Simulation summary

Within r²SCAN, the recoil ejection of TiO from the surface of O-substituted TiN(100) (8.4 O per nm² on N sites), initially bare (TiO with its bridging ligands kicked collectively along the outward normal, 2 Ti–N + 2 Ti–O + 4 O–Ti bonds to the surface, Ti depth 0.36 Å below the top atom, cell area 0.71 nm², 0 K) is found to have an avg. Bader charge (bonded N neighbors, pre-kick) of -1.81 e, an avg. Bader charge (bonded O neighbors, pre-kick) of -1.44 e and an avg. Bader charge (bonded Ti neighbors, pre-kick) of 1.66 e.